Simulation summary

Q: What does DFT-PBEsol give for a (100)-oriented HfZrMo surface (I4mm, No. 107) (film thickness 8.4 Å)?
A: The electronic DOS in a window of about ±0.2 eV centered on the Fermi energy is 1.360 states/eV per atom.

Task: estimate the DD-RSH-CAM result for a phosphorus-on-nitrogen substitution (P_{N}) (site 3 of 8) in GaAl3B4N8 (Cm, No. 8) (1/16 substitution).
Answer: theoretical largest spacing between adjacent energy levels near the Fermi level 3.397 eV and theoretical HOMO-LUMO energy gap ΔEHL 3.397 eV

Q: What does MACE-MPA-0 (machine-learned potential) give for neutral calcium on the aluminum site (Ca_{Al}) (next to 6 Al and 4 Ni) in CaNi5Al7 (Imm2, No. 44) (26-atom host supercell, chemical potentials taken from the elemental phases)?
A: The energy of formation is 2.98 eV.

Q: What does LDA+U give for H substituting for O (site 3 of 3) in NaFeSe2O8 (C2/m) (1 in 24)?
A: The net spin magnetic moment per cell is 14 μB and the largest local magnetic moment (spin contribution) is 4.080 μB.